Simulation summary

Task: estimate the HSE06 result for Cu2InGaS4 (space group I-4).
Answer: calculated band gap 1.71 eV

Task: estimate the PET-OMat-S (machine-learned potential) result for perovskite InBiO3 (space group Pna2_1) ((010) biaxial strain, ε = +1.5%) (remark: without LO-TO splitting).
Answer: highest zone-center phonon 541 cm⁻¹

Task: estimate the PBEsol result for In5As2Sb3 (space group R3m).
Answer: bulk modulus 47 GPa

Q: What does r2SCAN give for TaNb3V (space group Cm)?
A: The density is 9.897 g/cm³, the mean distance to the nearest neighbour is 2.767 Å, the lattice constant a is 10.22 Å, the lattice constant b is 3.252 Å, the lattice constant c is 7.228 Å and the β of the conventional cell is 134.5 °.

Task: estimate the PBEsol result for Nb2CrTaV2C6 (space group C2) (remark: not the ground state).
Answer: volume 9.9 Å³ per atom

Q: What does HSE06 give for Mg2Sr2SiGe (space group P4mm)?
A: The lowest optical phonon at the zone centre (negative if imaginary) is 96.00 cm⁻¹.

Q: What does PBEsol give for potassium silver phosphide (K3Ag3P2) (space group R-3m)?
A: The volume is 25.7 Å³ per atom.

Task: estimate the PBEsol result for magnesium cadmium mercury sulfide (MgCdHgS3) (space group Imm2).
Answer: bulk modulus 59 GPa

Task: estimate the HSE06 result for barium germanide (BaGe2) (space group P-3m1) (remark: without LO-TO splitting).
Answer: highest zone-center phonon 220 cm⁻¹

Task: estimate the rev-vdW-DF2 result for TeS2 (space group C2) (at p = 2 GPa).
Answer: volume 23.5 Å³ per atom

Task: estimate the HSE06+D3 result for O (space group P4_2/mnm).
Answer: density 1.390 g/cm³
When O2 (solid) is measured, the density is 1.366 g/cm³ (50 K).

Task: estimate the HSEsol result for strontium silver magnesium phosphide (Sr3Ag2Mg2P4) (space group P-3m1).
Answer: calculated band gap 0.74 eV

Task: estimate the r2SCAN result for titanium nitride (TiN) (space group R3m) (remark: doubtful).
Answer: resistivity from phonons at 300 K (in the basal plane) 43.50 μΩ cm, resistivity from phonons at 300 K (along c) 69.24 μΩ cm, electron-phonon coupling constant λ 0.189 and electrons' mean free path at 300 K 9.708 nm
As measured, TiN (face-centred cubic, Fm-3m) has a resistivity of 25 μΩ cm (298 K). As measured, TiN (rock-salt, Fm-3m) has a resistivity of 25 μΩ cm.

Q: What does r2SCAN+rVV10 give for CsCl-type CoSi (space group Pm-3m)?
A: The magnetic moment is 0.47 μB per atom.

Task: estimate the PET-MAD-S 1.6 (machine-learned potential) result for BaCaAu2Zn2 intermetallic (space group P-3m1).
Answer: bulk modulus 46 GPa

Task: estimate the MS-B86bl result for Ru4Ca2Sr2SiGe3 (space group I4mm) ((001) biaxial strain, ε = +0.8%).
Answer: density of states within about 0.4 eV of the Fermi level 0.395 states/eV per atom